Relaxed structures from a DFT study of Ta on S's site in free-standing monolayer 2H-MoS2

They can include metastable forms and reference structures, such as a clean host or a free molecule. Learned potentials proposed many of the starting structures, and made any amorphous part.

A slab (Mo36S71Ta, charge +2, net moment 1 μB), relaxed in r2SCAN+rVV10:
108
Lattice="19.0338 0 0 -9.5169 16.4837 0 0 0 19" pbc="T T F"
S 0.006 1.826 7.759
S 1.58 4.672 7.838
S 7.849 15.526 7.84
S 3.254 1.789 7.856
S 15.863 1.845 7.919
S -1.598 4.57 7.919
S -7.859 15.519 7.862
S 6.36 1.848 7.979
S 9.525 1.839 8
S 12.694 1.842 7.986
S 4.782 4.581 7.951
S 7.947 4.581 7.994
S 11.111 4.58 8.003
S 14.275 4.579 7.986
S -3.18 7.317 7.987
S 3.185 7.339 7.961
S 6.357 7.327 7.984
S 9.527 7.321 7.999
S 12.692 7.319 8.003
S -0.013 7.359 7.952
S -4.762 10.063 8.002
S -1.599 10.079 7.988
S 1.582 10.084 7.975
S 4.762 10.071 7.98
S 7.936 10.063 7.985
S 11.109 10.059 7.996
S -6.353 12.8 7.983
S -3.178 12.816 7.993
S -0.009 12.825 7.988
S 3.161 12.817 7.974
S 6.339 12.802 7.961
S 9.528 12.8 7.954
S -4.733 15.552 7.963
S -1.585 15.573 7.991
S 1.575 15.575 7.987
S 4.723 15.562 7.952
Mo 1.614 2.758 9.281
Mo 9.518 16.458 9.288
Mo -1.502 2.698 9.43
Mo 3.17 0.001 9.466
Mo 6.334 0.01 9.537
Mo 12.69 0.005 9.533
Mo 15.872 0.003 9.46
Mo 14.309 2.744 9.528
Mo 4.74 2.758 9.502
Mo -3.153 5.467 9.529
Mo 0.001 5.483 9.459
Mo 3.166 5.475 9.484
Mo 6.347 5.493 9.538
Mo -1.591 8.238 9.534
Mo 1.586 8.24 9.518
Mo 4.761 8.237 9.535
Mo 7.936 8.239 9.549
Mo -0.004 10.989 9.541
Mo 3.172 10.989 9.534
Mo 6.349 10.988 9.535
Mo 9.518 10.988 9.54
Mo -4.773 13.74 9.538
Mo -1.594 13.741 9.548
Mo 1.584 13.739 9.54
Mo 4.759 13.736 9.517
Mo 11.084 13.749 9.507
Mo 7.943 13.751 9.485
Mo 9.515 0.006 9.552
Mo 11.116 2.749 9.558
Mo 7.933 2.753 9.553
Mo 9.524 5.494 9.559
Mo 12.698 5.489 9.559
Mo 11.107 8.236 9.561
Mo 14.28 8.23 9.559
Mo -3.179 10.988 9.553
Mo 12.684 10.985 9.556
S 15.972 1.81 11.031
S -1.513 4.493 11.031
S 1.526 4.48 10.986
S 7.982 15.664 10.988
S 3.057 1.815 11.074
S 6.314 1.847 11.084
S 9.521 1.834 11.111
S 12.723 1.829 11.097
S 4.736 4.579 11.065
S 7.926 4.582 11.109
S 11.113 4.576 11.118
S 14.305 4.561 11.096
S -3.153 7.298 11.098
S 0.006 7.294 11.055
S 3.16 7.294 11.067
S 6.341 7.324 11.098
S 9.517 7.325 11.116
S 12.696 7.318 11.119
S -4.759 10.068 11.113
S -1.585 10.066 11.1
S 1.587 10.064 11.089
S 4.759 10.072 11.091
S 7.93 10.077 11.099
S 11.097 10.075 11.112
S -6.374 12.84 11.088
S -3.187 12.828 11.103
S -0.001 12.821 11.099
S 3.18 12.824 11.089
S 6.364 12.845 11.067
S 9.504 12.84 11.068
S -4.786 15.585 11.071
S -1.6 15.577 11.102
S 1.593 15.57 11.099
S 4.788 15.578 11.055
S -7.978 15.685 11.081
Ta 0.579 1.511 11.241

A slab (Mo36S71Ta, net moment 1 μB), relaxed in r2SCAN+rVV10:
108
Lattice="19.0338 0 0 -9.5169 16.4837 0 0 0 19" pbc="T T F"
S 0 1.83 7.738
S 15.775 1.796 7.819
S -1.571 4.666 7.84
S -7.847 15.537 7.841
S 7.859 15.51 7.821
S 3.185 1.834 7.903
S 1.596 4.587 7.903
S 14.268 4.585 7.949
S 0.01 7.359 7.947
S 4.698 15.532 7.909
S -4.724 15.559 7.948
S 6.349 1.837 7.973
S 9.512 1.837 7.988
S 12.672 1.844 7.959
S 4.768 4.583 7.965
S 7.934 4.582 7.993
S 11.099 4.584 7.99
S -3.178 7.336 7.969
S 3.18 7.326 7.973
S 6.35 7.326 7.993
S 9.518 7.326 8
S 12.688 7.329 7.992
S -4.76 10.072 7.992
S -1.588 10.08 7.981
S 1.589 10.078 7.98
S 4.761 10.066 7.988
S 7.934 10.067 7.99
S 11.105 10.07 7.992
S -6.338 12.81 7.97
S -3.166 12.815 7.982
S -0.003 12.818 7.982
S 3.161 12.805 7.97
S 6.348 12.798 7.96
S 9.519 12.81 7.95
S -1.58 15.567 7.98
S 1.567 15.565 7.97
Mo 17.43 2.728 9.265
Mo 9.492 16.478 9.267
Mo 1.517 2.707 9.407
Mo 6.322 16.47 9.404
Mo 3.179 0.018 9.455
Mo 6.346 0.003 9.525
Mo 9.516 0.001 9.539
Mo 12.686 0 9.504
Mo 4.736 2.748 9.505
Mo 7.925 2.748 9.544
Mo 11.106 2.748 9.539
Mo 14.298 2.745 9.481
Mo -3.153 5.472 9.484
Mo 0.02 5.49 9.454
Mo 3.163 5.474 9.505
Mo 6.341 5.492 9.542
Mo 12.699 5.49 9.537
Mo -4.753 8.236 9.544
Mo -1.581 8.238 9.522
Mo 1.59 8.24 9.524
Mo 4.757 8.235 9.543
Mo -6.346 10.996 9.544
Mo -3.171 10.989 9.543
Mo 0.002 10.988 9.539
Mo 3.173 10.986 9.538
Mo 6.348 10.991 9.539
Mo 9.518 10.999 9.537
Mo -4.759 13.742 9.523
Mo -1.586 13.737 9.54
Mo 1.586 13.736 9.532
Mo 4.757 13.733 9.504
Mo -7.94 13.763 9.485
Mo 7.941 13.757 9.483
Mo 9.519 5.494 9.553
Mo 7.932 8.242 9.553
Mo 11.105 8.242 9.553
S 3.067 1.831 11.019
S 16.011 1.789 10.993
S -1.504 4.45 10.967
S 1.534 4.487 11.018
S 4.782 15.581 11.025
S -8 15.701 10.968
S 7.97 15.72 10.995
S 6.312 1.833 11.081
S 9.518 1.831 11.097
S 12.728 1.831 11.062
S 4.732 4.563 11.075
S 7.923 4.575 11.103
S 11.116 4.574 11.1
S 14.313 4.558 11.058
S -3.15 7.285 11.071
S 0.005 7.291 11.054
S 3.158 7.296 11.08
S 6.338 7.32 11.103
S 9.519 7.326 11.11
S 12.7 7.318 11.101
S -4.757 10.073 11.1
S -1.583 10.062 11.092
S 1.588 10.065 11.091
S 4.759 10.073 11.096
S 7.933 10.086 11.1
S 11.102 10.086 11.101
S -3.18 12.828 11.092
S 0.003 12.821 11.094
S 3.183 12.827 11.082
S -6.368 12.859 11.072
S 6.364 12.854 11.062
S 9.518 12.863 11.059
S -4.785 15.589 11.055
S -1.592 15.572 11.092
S 1.598 15.573 11.082
Ta -0.409 1.598 11.262

A slab (Mo36S71Ta, net moment 1 μB), relaxed in r2SCAN+rVV10:
108
Lattice="19.0338 0 0 -9.5169 16.4837 0 0 0 19" pbc="T T F"
S -0.024 1.817 7.802
S -1.57 4.698 7.836
S -7.819 15.521 7.836
S 15.769 1.791 7.872
S 7.85 15.507 7.872
S 3.165 1.834 7.957
S 6.335 1.842 8.019
S 9.505 1.836 8.032
S 12.663 1.837 8.005
S 1.586 4.57 7.957
S 4.749 4.573 8.02
S 7.915 4.575 8.035
S 11.083 4.575 8.017
S 14.256 4.581 7.967
S 3.177 7.312 8.019
S 6.334 7.313 8.035
S 9.502 7.317 8.024
S 12.679 7.327 7.998
S -3.179 7.359 7.967
S 0.018 7.374 7.965
S -4.753 10.076 7.992
S -1.573 10.094 7.994
S 1.601 10.085 8.015
S 4.757 10.06 8.032
S 7.918 10.057 8.017
S 11.099 10.063 7.998
S -6.319 12.798 7.967
S -3.148 12.821 7.994
S 0.016 12.829 8.017
S 3.176 12.817 8.025
S 6.337 12.794 8.006
S 9.509 12.802 7.967
S -4.707 15.559 7.965
S -1.568 15.574 8.015
S 1.586 15.572 8.024
S 4.734 15.553 7.998
Mo 17.385 2.799 9.292
Mo 9.532 16.404 9.292
Mo 15.874 0.007 9.492
Mo 1.483 2.688 9.469
Mo 14.285 2.745 9.518
Mo -3.156 5.505 9.486
Mo 0.001 5.511 9.479
Mo 12.689 5.494 9.549
Mo -4.756 8.244 9.544
Mo -1.583 8.251 9.532
Mo -6.341 10.989 9.544
Mo 9.517 10.988 9.549
Mo -7.913 13.744 9.486
Mo -4.748 13.733 9.532
Mo 7.935 13.745 9.519
Mo -6.329 16.475 9.479
Mo 6.348 -0.001 9.559
Mo 9.52 0.003 9.583
Mo 12.695 0.008 9.569
Mo 4.718 2.738 9.558
Mo 7.915 2.746 9.588
Mo 11.1 2.751 9.58
Mo 3.145 5.464 9.558
Mo 6.327 5.484 9.591
Mo 9.509 5.491 9.584
Mo 1.588 8.244 9.559
Mo 4.75 8.228 9.588
Mo 7.924 8.235 9.584
Mo 11.1 8.24 9.563
Mo -3.166 10.992 9.551
Mo 0.007 10.994 9.567
Mo 3.178 10.989 9.583
Mo 6.346 10.984 9.58
Mo -1.578 13.739 9.567
Mo 1.595 13.741 9.581
Mo 4.769 13.737 9.569
S -1.541 4.519 10.99
S -7.959 15.636 10.99
S 3.049 1.793 11.064
S 6.304 1.823 11.125
S 9.513 1.834 11.14
S 12.721 1.846 11.113
S 15.998 1.844 11.07
S 1.492 4.49 11.064
S 4.716 4.554 11.128
S 7.919 4.574 11.145
S 11.115 4.585 11.128
S 14.31 4.584 11.065
S -3.159 7.308 11.079
S -0.009 7.31 11.08
S 3.145 7.294 11.125
S 6.335 7.317 11.145
S 9.521 7.328 11.134
S 12.7 7.324 11.107
S -4.756 10.074 11.102
S -1.587 10.067 11.107
S 1.584 10.068 11.127
S 4.759 10.067 11.14
S 7.942 10.08 11.128
S 11.107 10.082 11.107
S -6.353 12.84 11.079
S -3.177 12.822 11.107
S 0.003 12.822 11.128
S 3.187 12.828 11.135
S 6.374 12.84 11.113
S 9.54 12.847 11.066
S -4.777 15.567 11.08
S -1.592 15.568 11.127
S 1.6 15.576 11.135
S 4.798 15.59 11.096
S 8.01 15.679 11.069
Ta -0.523 1.529 11.198

A slab (Mo36S71Ta, charge +1), relaxed in r2SCAN+rVV10:
108
Lattice="19.0338 0 0 -9.5169 16.4837 0 0 0 19" pbc="T T F"
S -0.002 1.83 7.774
S 15.769 1.786 7.873
S -1.571 4.68 7.871
S -7.835 15.529 7.872
S 7.846 15.508 7.874
S 3.174 1.837 7.97
S 6.339 1.843 8.038
S 9.508 1.839 8.049
S 12.669 1.843 8.02
S 1.593 4.577 7.971
S 4.758 4.578 8.035
S 11.088 4.58 8.04
S 14.257 4.582 7.991
S -3.18 7.344 8.002
S 3.181 7.315 8.038
S 9.507 7.321 8.048
S 12.68 7.327 8.029
S 0.016 7.366 7.994
S -4.759 10.073 8.026
S -1.581 10.086 8.023
S 1.598 10.081 8.037
S 7.924 10.059 8.041
S 11.099 10.065 8.03
S -6.333 12.804 8.003
S -3.158 12.818 8.024
S 0.008 12.825 8.038
S 3.172 12.812 8.038
S 6.346 12.796 8.023
S 9.51 12.802 7.992
S 4.722 15.545 7.999
S -4.716 15.56 7.994
S -1.573 15.573 8.036
S 1.579 15.571 8.037
S 7.922 4.579 8.054
S 6.341 7.318 8.054
S 4.761 10.062 8.05
Mo 17.415 2.747 9.294
Mo 9.501 16.455 9.294
Mo 3.179 0.009 9.501
Mo 15.867 0.002 9.484
Mo 1.489 2.691 9.48
Mo 14.3 2.749 9.535
Mo -3.16 5.479 9.518
Mo 0.012 5.495 9.501
Mo -7.938 13.753 9.518
Mo 7.946 13.756 9.537
Mo 6.345 0.002 9.581
Mo 9.519 0.005 9.6
Mo 12.695 0.008 9.577
Mo 4.723 2.744 9.576
Mo 7.919 2.749 9.607
Mo 11.104 2.752 9.598
Mo 3.153 5.466 9.576
Mo 6.334 5.488 9.609
Mo 9.512 5.493 9.607
Mo 12.692 5.492 9.579
Mo -4.757 8.238 9.578
Mo -1.584 8.241 9.562
Mo 1.589 8.24 9.582
Mo 4.754 8.23 9.608
Mo 7.928 8.238 9.608
Mo 11.1 8.24 9.594
Mo -6.347 10.992 9.579
Mo -3.171 10.989 9.582
Mo 0.005 10.99 9.59
Mo 3.178 10.988 9.602
Mo 6.349 10.987 9.6
Mo 9.516 10.992 9.581
Mo -4.758 13.738 9.562
Mo -1.583 13.739 9.59
Mo 1.594 13.74 9.596
Mo 4.769 13.737 9.578
S -1.521 4.47 11.003
S -7.993 15.678 11.003
S 3.059 1.806 11.084
S 6.308 1.828 11.145
S 12.729 1.844 11.124
S 16 1.817 11.081
S 1.508 4.493 11.085
S 4.725 4.559 11.147
S 14.309 4.573 11.098
S -3.157 7.29 11.107
S -0.005 7.298 11.102
S 3.152 7.295 11.145
S 12.698 7.322 11.14
S -4.759 10.072 11.136
S -1.587 10.063 11.135
S 1.586 10.066 11.149
S 11.104 10.082 11.141
S -3.182 12.824 11.135
S 0.003 12.822 11.148
S 3.188 12.829 11.149
S 6.376 12.848 11.126
S -6.368 12.851 11.108
S 9.529 12.852 11.101
S -4.786 15.577 11.102
S -1.592 15.571 11.148
S 1.602 15.577 11.148
S 4.796 15.59 11.099
S 7.988 15.696 11.083
Ta -0.47 1.559 11.226
S 9.516 1.834 11.158
S 7.922 4.575 11.166
S 11.115 4.581 11.153
S 6.338 7.319 11.167
S 9.52 7.327 11.161
S 4.761 10.07 11.16
S 7.939 10.081 11.155

A slab (Mo36S71Ta, charge +1), relaxed in HSE06:
108
Lattice="18.902 0 0 -9.451 16.3696 0 0 0 19" pbc="T T F"
S -0.002 1.818 7.778
S 15.657 1.775 7.875
S -1.562 4.647 7.873
S -7.783 15.421 7.873
S 7.79 15.399 7.875
S 3.153 1.824 7.967
S 6.295 1.831 8.034
S 9.443 1.826 8.047
S 12.583 1.831 8.022
S 1.582 4.546 7.968
S 4.725 4.547 8.032
S 11.012 4.548 8.039
S 14.157 4.55 7.993
S -3.159 7.292 8.002
S 0.014 7.315 7.992
S 3.158 7.264 8.034
S 9.442 7.27 8.046
S 12.592 7.276 8.028
S -4.726 10.003 8.024
S -1.57 10.016 8.021
S 1.586 10.012 8.033
S 4.727 9.992 8.046
S 7.869 9.99 8.038
S 11.023 9.995 8.027
S -6.291 12.716 8.001
S -3.137 12.73 8.021
S 0.008 12.736 8.035
S 3.15 12.724 8.035
S 6.302 12.708 8.021
S 9.444 12.713 7.992
S 4.69 15.439 7.999
S -4.684 15.452 7.991
S -1.562 15.465 8.033
S 1.569 15.464 8.035
S 7.868 4.548 8.05
S 6.297 7.268 8.05
Mo 17.295 2.727 9.291
Mo 9.433 16.342 9.29
Mo 3.157 0.009 9.491
Mo 15.757 0.002 9.477
Mo 1.481 2.673 9.469
Mo 14.201 2.732 9.53
Mo -3.14 5.442 9.512
Mo 0.012 5.458 9.491
Mo -7.884 13.657 9.511
Mo 7.891 13.659 9.529
Mo 6.301 0.002 9.57
Mo 9.453 0.005 9.59
Mo 12.607 0.008 9.568
Mo 4.692 2.727 9.565
Mo 7.864 2.73 9.596
Mo 11.026 2.733 9.589
Mo 3.133 5.428 9.565
Mo 6.29 5.45 9.597
Mo 9.447 5.455 9.597
Mo 12.603 5.454 9.571
Mo -4.725 8.181 9.569
Mo -1.573 8.184 9.552
Mo 1.578 8.183 9.57
Mo 4.721 8.173 9.596
Mo 7.873 8.181 9.597
Mo 11.023 8.183 9.584
Mo -6.303 10.915 9.568
Mo -3.149 10.913 9.571
Mo 0.004 10.914 9.579
Mo 3.156 10.912 9.589
Mo 6.305 10.91 9.589
Mo 9.45 10.915 9.57
Mo -4.725 13.643 9.552
Mo -1.572 13.644 9.579
Mo 1.582 13.645 9.585
Mo 4.735 13.642 9.568
S -1.51 4.441 10.989
S -7.936 15.569 10.988
S 3.041 1.793 11.066
S 6.265 1.816 11.125
S 9.449 1.822 11.14
S 12.638 1.831 11.109
S 15.888 1.805 11.066
S 1.499 4.464 11.066
S 4.694 4.529 11.128
S 7.867 4.544 11.147
S 11.036 4.55 11.136
S 14.208 4.543 11.085
S -3.136 7.242 11.091
S -0.005 7.248 11.083
S 3.13 7.245 11.125
S 6.294 7.269 11.147
S 9.453 7.277 11.143
S 12.609 7.272 11.123
S -4.726 10.003 11.117
S -1.576 9.994 11.116
S 1.574 9.997 11.129
S 4.727 10 11.14
S 7.883 10.011 11.136
S 11.027 10.012 11.123
S -3.16 12.736 11.116
S 0.002 12.733 11.129
S 3.164 12.739 11.13
S -6.323 12.761 11.09
S 6.33 12.757 11.108
S 9.464 12.761 11.084
S -4.752 15.469 11.083
S -1.582 15.463 11.129
S 1.589 15.468 11.13
S 4.762 15.48 11.082
S 7.932 15.583 11.066
Ta -0.456 1.553 11.222

A slab (Mo36S71Ta, net moment 1 μB), relaxed in HSE06:
108
Lattice="18.902 0 0 -9.451 16.3696 0 0 0 19" pbc="T T F"
S -0.001 1.818 7.743
S 15.662 1.786 7.817
S -1.561 4.634 7.841
S -7.793 15.429 7.84
S 7.801 15.4 7.816
S 3.165 1.821 7.9
S 1.584 4.557 7.9
S 14.168 4.553 7.95
S 0.009 7.308 7.944
S 9.453 12.721 7.949
S 4.666 15.426 7.907
S -4.692 15.451 7.944
S 6.304 1.825 7.969
S 9.446 1.825 7.984
S 12.584 1.833 7.958
S 4.734 4.552 7.962
S 7.878 4.551 7.989
S 11.022 4.552 7.986
S -3.157 7.285 7.965
S 3.158 7.274 7.969
S 6.305 7.275 7.989
S 9.452 7.276 7.995
S 12.599 7.278 7.988
S -4.728 10.002 7.987
S -1.577 10.01 7.976
S 1.577 10.008 7.974
S 4.728 9.996 7.983
S 7.878 9.997 7.986
S 11.028 10 7.988
S -6.296 12.722 7.966
S -3.146 12.727 7.976
S -0.004 12.73 7.976
S 3.138 12.716 7.965
S 6.304 12.71 7.957
S -1.569 15.46 7.974
S 1.556 15.458 7.966
Mo 17.304 2.708 9.259
Mo 9.422 16.359 9.258
Mo 3.158 0.018 9.444
Mo 1.514 2.691 9.397
Mo 0.018 5.453 9.444
Mo 6.278 16.357 9.392
Mo 6.301 0.003 9.512
Mo 9.449 0.001 9.525
Mo 12.597 0 9.492
Mo 4.704 2.73 9.494
Mo 7.87 2.73 9.531
Mo 11.028 2.73 9.528
Mo 14.198 2.728 9.475
Mo -3.135 5.436 9.475
Mo 3.141 5.436 9.495
Mo 6.297 5.454 9.53
Mo 9.452 5.457 9.541
Mo 12.609 5.452 9.526
Mo -4.721 8.18 9.531
Mo -1.571 8.181 9.51
Mo 1.578 8.183 9.512
Mo 4.723 8.178 9.531
Mo 7.877 8.185 9.541
Mo 11.027 8.186 9.54
Mo -6.302 10.919 9.531
Mo -3.15 10.913 9.53
Mo 0.001 10.912 9.525
Mo 3.151 10.91 9.525
Mo 6.303 10.914 9.527
Mo 9.451 10.922 9.526
Mo -4.727 13.647 9.51
Mo -1.575 13.642 9.525
Mo 1.574 13.641 9.518
Mo 4.724 13.637 9.492
Mo -7.886 13.666 9.476
Mo 7.886 13.66 9.473
S -1.498 4.423 10.949
S -7.944 15.59 10.949
S 3.05 1.818 11
S 12.636 1.818 11.044
S 15.895 1.777 10.973
S 1.524 4.459 11.001
S 14.212 4.53 11.041
S 0.004 7.243 11.034
S 6.317 12.762 11.042
S 9.453 12.771 11.04
S -4.751 15.48 11.034
S 4.748 15.473 11.004
S 7.911 15.604 10.972
S 6.269 1.82 11.06
S 9.45 1.818 11.076
S 4.7 4.532 11.056
S 7.868 4.544 11.083
S 11.037 4.543 11.081
S -3.13 7.238 11.052
S 3.136 7.246 11.06
S 6.294 7.27 11.083
S 9.452 7.276 11.09
S 12.611 7.268 11.081
S -4.724 10.004 11.078
S -1.573 9.993 11.07
S 1.576 9.996 11.07
S 4.725 10.003 11.076
S 7.878 10.015 11.08
S 11.025 10.016 11.081
S -3.158 12.739 11.07
S 0.002 12.733 11.071
S 3.16 12.738 11.06
S -6.323 12.768 11.052
S -1.581 15.464 11.07
S 1.586 15.464 11.061
Ta -0.394 1.59 11.257

A slab (Mo36S71Ta, charge -1), relaxed in r2SCAN+rVV10:
108
Lattice="19.0338 0 0 -9.5169 16.4837 0 0 0 19" pbc="T T F"
S 1.575 4.741 7.831
S 7.782 15.494 7.83
S 0.074 1.788 7.92
S 3.267 1.79 7.931
S -7.849 15.509 7.933
S 6.372 1.835 8.041
S 12.708 1.838 8.045
S 15.886 1.822 7.991
S -1.567 4.56 7.99
S 4.78 4.584 7.993
S 7.958 4.571 8.041
S -3.169 7.305 8.045
S 6.359 7.326 8.013
S 9.541 7.312 8.045
S -0.02 7.383 7.986
S 3.179 7.385 7.974
S -1.604 10.087 8.039
S 1.564 10.104 8.008
S 4.745 10.08 7.999
S 7.938 10.06 8.013
S 11.123 10.053 8.041
S -6.336 12.795 8.041
S -0.025 12.834 8.04
S 3.134 12.822 8.008
S 6.296 12.784 7.974
S 9.522 12.799 7.994
S -4.728 15.55 8.032
S 1.564 15.575 8.039
S 4.697 15.555 7.987
S 9.533 1.835 8.06
S 11.13 4.57 8.061
S 14.301 4.563 8.051
S 12.71 7.306 8.061
S -4.754 10.057 8.06
S -3.18 12.819 8.057
S -1.589 15.574 8.057
Mo 1.707 2.907 9.349
Mo 9.434 16.298 9.35
Mo -1.479 2.684 9.508
Mo 0.022 5.527 9.505
Mo 3.155 5.548 9.5
Mo 1.585 8.268 9.547
Mo 4.734 13.723 9.547
Mo 7.874 13.723 9.501
Mo 6.326 16.446 9.505
Mo -6.323 16.474 9.549
Mo 6.339 0.004 9.606
Mo 9.516 0.002 9.612
Mo 4.757 2.75 9.557
Mo 11.128 2.742 9.615
Mo 14.326 2.726 9.586
Mo 7.942 2.751 9.608
Mo -3.13 5.46 9.586
Mo 6.351 5.496 9.567
Mo 9.533 5.487 9.606
Mo 12.719 5.477 9.617
Mo -4.742 8.222 9.615
Mo -1.585 8.249 9.583
Mo 7.937 8.238 9.577
Mo 11.117 8.231 9.607
Mo 4.756 8.256 9.553
Mo -3.176 10.987 9.611
Mo -0.011 10.999 9.588
Mo 3.16 10.995 9.564
Mo 6.33 10.982 9.554
Mo 9.518 10.982 9.567
Mo 12.69 10.978 9.608
Mo -4.766 13.738 9.606
Mo -1.596 13.741 9.611
Mo 1.571 13.739 9.588
Mo 11.099 13.737 9.558
Mo 3.165 16.478 9.584
S 1.578 4.597 11.04
S 7.908 15.563 11.041
Ta 0.584 1.491 11.129
S 3.063 1.846 11.097
S 15.996 1.774 11.092
S 6.324 1.85 11.147
S -1.47 4.49 11.092
S 4.725 4.608 11.083
S 7.923 4.588 11.149
S 0.015 7.324 11.103
S 3.166 7.338 11.096
S 6.335 7.33 11.119
S 1.586 10.076 11.125
S 4.751 10.076 11.114
S 7.922 10.079 11.119
S 11.09 10.075 11.149
S -6.372 12.829 11.147
S 3.169 12.818 11.125
S 6.329 12.819 11.097
S 9.474 12.835 11.083
S -4.777 15.578 11.15
S 4.766 15.553 11.103
S -7.997 15.658 11.097
S 9.528 1.834 11.167
S 12.737 1.817 11.151
S 14.332 4.545 11.154
S 11.123 4.572 11.17
S -3.136 7.291 11.151
S 9.516 7.326 11.151
S 12.705 7.311 11.17
S -4.756 10.061 11.167
S -1.581 10.069 11.153
S -3.183 12.823 11.166
S -0.004 12.821 11.154
S -1.594 15.575 11.166
S 1.591 15.564 11.153

A slab (Mo36S71Ta, charge -1, net moment 2 μB), relaxed in r2SCAN+rVV10:
108
Lattice="19.0338 0 0 -9.5169 16.4837 0 0 0 19" pbc="T T F"
S -0.021 1.831 7.742
S 15.794 1.812 7.831
S -1.567 4.657 7.819
S -7.829 15.526 7.784
S 7.839 15.509 7.785
S 3.177 1.834 7.873
S 6.342 1.836 7.942
S 12.642 1.825 7.903
S 1.589 4.582 7.882
S 4.759 4.578 7.937
S 11.093 4.58 7.944
S 14.265 4.592 7.894
S -3.174 7.345 7.922
S 3.175 7.322 7.943
S 12.688 7.333 7.939
S 0.011 7.362 7.913
S -4.754 10.077 7.945
S -1.582 10.087 7.943
S 1.591 10.085 7.949
S 7.928 10.064 7.945
S 11.109 10.067 7.941
S -6.33 12.807 7.923
S -3.159 12.818 7.943
S 3.167 12.819 7.949
S 6.333 12.798 7.922
S 9.526 12.804 7.896
S -4.716 15.558 7.908
S -1.577 15.566 7.948
S 1.572 15.563 7.946
S 4.722 15.557 7.911
S 9.501 1.831 7.952
S 7.926 4.577 7.956
S 6.341 7.321 7.957
S 9.514 7.324 7.954
S 4.754 10.065 7.954
S 0.002 12.823 7.953
Mo 9.507 16.43 9.214
Mo 17.427 2.756 9.293
Mo 3.186 0.008 9.415
Mo 15.873 0.012 9.416
Mo 1.514 2.695 9.383
Mo 14.251 2.733 9.398
Mo -3.151 5.489 9.445
Mo 0.014 5.499 9.428
Mo 7.943 13.734 9.432
Mo -7.931 13.758 9.438
Mo 6.346 0 9.491
Mo 9.514 0 9.508
Mo 12.682 0.007 9.482
Mo 4.731 2.742 9.476
Mo 7.919 2.745 9.509
Mo 11.097 2.744 9.495
Mo 3.157 5.471 9.476
Mo 6.336 5.488 9.507
Mo 9.515 5.493 9.508
Mo 12.697 5.495 9.479
Mo -4.754 8.242 9.494
Mo -1.583 8.246 9.482
Mo 1.588 8.245 9.492
Mo 4.753 8.234 9.509
Mo 7.929 8.24 9.509
Mo 11.106 8.242 9.502
Mo -6.343 10.995 9.496
Mo -3.169 10.992 9.502
Mo 0.002 10.993 9.507
Mo 3.175 10.992 9.509
Mo 6.345 10.988 9.498
Mo 9.521 10.993 9.484
Mo -4.755 13.74 9.481
Mo -1.584 13.738 9.507
Mo 1.585 13.739 9.508
Mo 4.765 13.743 9.484
S -1.531 4.513 10.946
S -7.991 15.693 10.929
S 3.061 1.819 10.99
S 6.309 1.83 11.049
S 12.727 1.839 11.03
S 1.523 4.481 10.989
S 14.312 4.54 10.994
S 4.727 4.558 11.044
S 11.119 4.577 11.047
S -3.158 7.299 11.029
S 0 7.304 11.021
S 3.154 7.296 11.048
S 12.701 7.316 11.049
S 6.371 12.846 11.027
S 9.527 12.849 11.007
S -6.365 12.853 11.028
S -4.783 15.582 11.018
S 4.788 15.599 11.009
S 7.99 15.655 10.955
S 9.516 1.833 11.062
S 16.193 1.779 11.108
S 7.924 4.576 11.065
S 6.339 7.32 11.065
S 9.521 7.326 11.063
S -4.758 10.074 11.053
S -1.586 10.066 11.055
S 1.588 10.069 11.059
S 4.761 10.073 11.061
S 7.938 10.084 11.053
S 11.104 10.083 11.05
S -3.181 12.826 11.054
S 0 12.822 11.066
S 3.187 12.833 11.056
S -1.593 15.572 11.06
S 1.595 15.576 11.057
Ta -0.37 1.433 11.258
